Calculations on a Ta_{S} center in anhydrite III (CaSO4) in P6_422, No. 181 (1 in 6) with DFT (PBEsol) yield a calculated widest band gap in the vicinity of the Fermi level of 5.216 eV and a calculated energy gap between occupied and unoccupied states of 0.000 eV.